Simulation summary

Q: What does WC give for Ga$_{2}$AlIn$_{5}$Ba$_{2}$ in P$\bar{4}$m2 (remark: doubtful: it includes the strain energy of another functional's geometry)?
A: The E$_{mix}$ (ref. Ba$_{2}$In$_{5}$Al$_{3}$ and Ba$_{2}$In$_{5}$Ga$_{3}$, both P$\bar{4}$m2) is -1.703 meV/atom.